Simulation summary

According to r2SCAN meta-GGA, the (100) surface of hauerite (MnS2) [Pa-3] has a surface formation energy of 0.41 J/m^2.
At the r2SCAN meta-GGA level, rhombohedral As2Te2O9(0001) [R-3c] shows a surface formation energy of 0.50 J/m^2.
According to r2SCAN meta-GGA, the (121) surface of AlTa8IO25 [I-4] (remark: may be polar) has a surface formation energy of 0.99 J/m^2.
According to r2SCAN meta-GGA, the (331) face of cubic ScPb3 intermetallic [Pm-3m] has a surface formation energy of 0.35 J/m^2.
At the r²SCAN+rVV10 level, the (103) surface of SbAsTe3 [Pnma] shows a surface formation energy of 0.25 J/m^2.
At the r2SCAN meta-GGA level, the (11-23) surface of WMo3N6 [P63/mcm] shows a surface formation energy of 2.34 J/m^2.
According to DFT (PBEsol), the (101) face of monoclinic ScZr3N3 (scandium zirconium nitride) [Cm] has a surface formation energy of 1.77 J/m^2.
At the r2SCAN meta-GGA level, the (01-12) surface of Na8Li(CN2)3(N3)3 [R3m] (remark: may be polar) shows a surface formation energy of 0.60 J/m^2.
At the r2SCAN meta-GGA level, the (211) surface of SnGe2Si [I-42d] (remark: may be polar) shows a surface formation energy of 1.09 J/m^2.
At the r2SCAN meta-GGA level, the (103) face of tetragonal Fe3Ni intermetallic [P4/mmm] shows a surface formation energy of 2.55 J/m^2.
According to r2SCAN meta-GGA, the (100) face of tetragonal BaLa2Se4 (barium lanthanum selenide) [I-42d] (remark: perhaps lowered by a distortion) has a surface formation energy of 0.63 J/m^2.
At the r2SCAN meta-GGA level, the (01-14) face of trigonal ZnBe2Se3 (zinc beryllium selenide) [P3m1] shows a surface formation energy of 0.46 J/m^2.
According to r2SCAN meta-GGA, the (105) face of tetragonal Ag2GaAlTe4 (silver gallium aluminum telluride) [I-42m] (remark: perhaps lowered by a distortion) has a surface formation energy of 0.33 J/m^2.
According to r²SCAN+U, orthorhombic Cs7Cu7O12(O2)2(001) [Cmcm] has a surface formation energy of 0.15 J/m^2.
According to r2SCAN meta-GGA, the (011) face of orthorhombic Gd2Mn2Ni5Cu3 intermetallic [Cmcm] has a surface formation energy of 1.80 J/m^2.
According to r2SCAN meta-GGA, monoclinic Th4TiGe4MoN14(010) [Cm] (remark: perhaps lowered by a distortion) has a surface formation energy of 2.28 J/m^2.
According to r2SCAN meta-GGA, the (10-13) surface of Sc2Ru3Si [P63/mmc] has a surface formation energy of 2.04 J/m^2.
At the DFT (PBEsol) level, the (010) surface of Ti3Re6Al [Amm2] shows a surface formation energy of 3.08 J/m^2.
At the r2SCAN meta-GGA level, the (11-21) surface of KAu5 [P6/mmm] shows a surface formation energy of 0.75 J/m^2.
According to r²SCAN+rVV10, the (11-20) surface of SrCdSeS [R3m] has a surface formation energy of 0.77 J/m^2.
According to r2SCAN meta-GGA, trigonal GeBrCl(10-12) [P3m1] has a surface formation energy of 0.01 J/m^2.
At the r²SCAN+rVV10 level, triclinic Re2SeS3(012) [P-1] shows a surface formation energy of 0.78 J/m^2.
At the r2SCAN meta-GGA level, the (211) surface of L12 ScGa3 [Pm-3m] shows a surface formation energy of 1.05 J/m^2.
According to r2SCAN meta-GGA, orthorhombic CaTiNiPtBi2(011) [I2_12_12_1] (spin-restricted) (remark: may be polar) has a surface formation energy of 1.08 J/m^2.